First-principles data

DFT-PBEsol predicts that orthorhombic Si8GeCSn6 (space group Amm2) (remark: doubtful: it includes the strain energy of another functional's geometry) has an E_mix (ref. Si4GeSn3 and Si4CSn3, both Pmm2) of -7.474 meV atom⁻¹.